First-principles data

We ran LAK on r²SCAN geometries on an O atom (neighbours Ga at 1.83 Å (which has 3 O), In at 2.22 Å (5 O), In at 2.37 Å (6 O), In at 2.46 Å (6 O); 3.32 Å from the defect) at an O vacancy (charge +1; the missing O was bonded to 1 In and 2 Ga; nearest metals Ga at 1.7 Å, Ga at 1.9 Å, In at 2.6 Å, Ga at 3.1 Å and Zn at 3.4 Å) in amorphous In-Ga-Zn-O (In:Ga:Zn = 2:1:2) (remark: a learned potential made the glass; this form is never the stable one in HSE06) and found that its s-orbital spin population in the atom's PAW sphere is 0.005 electrons and its on-site p spin magnetisation within the PAW radius is 0.066 electrons.
When the reaction O-H* + Hf(MeCp)2Me2 → O-Hf(MeCp)2Me* + CH4 (Hf(MeCp)2Me2 = dimethylbis(methylcyclopentadienyl)hafnium) at a full inhibitor layer of aniline (bound by aniline + OH* → C6H6N* + H2O; 4.2 per nm²), less one molecule per cell, on a-HfO2 slab with 6.7 surface OH per nm² (1.19 nm² surface unit cell) is calculated with HSE06-D3(BJ)//r²SCAN+rVV10 (remark: not checked against measurements; a surface atom is drawn up, over an unknown barrier; an unconfirmed saddle; one patch of a glass that a learned potential made), the transition-state energy referenced to the reactants at infinite separation is 1.35 eV, the E_a from the adsorbed state is 2.25 eV and the change in transition-state energy on inhibition, inhibited minus uninhibited, most favourable site on each surface is 1.97 eV.